Computed values

## wurtzite CoO(0001) with 5.7 bridging OH per nm² (a model of cobalt's native oxide) versus amorphous Si3N4 with 4.3 NH2 and 4.3 NH per nm², initial uptake of MoF6 with no inhibitor, precursor at 10 Pa
transition-state theory on rev-vdW-DF2//r2SCAN+rVV10 (no better than guessing on published processes) results
remark: this method missed its lab check on sticking probabilities; first steps on ideal surfaces, not a film's selectivity; one patch of a glass that a learned potential made; the slab has a lower form; this approach missed its lab check on selectivity; this method nearly closes the oxide's gap; uptake on oxidised Co may be too high
log10 of the uptake rate on oxidised Co over that on Si3N4 at 250 °C: 2.2
log10 of the uptake rate on oxidised Co over that on Si3N4 at 400 °C: 2.9
log10 of the uptake rate on oxidised Co over that on Si3N4 at 550 °C: 2.8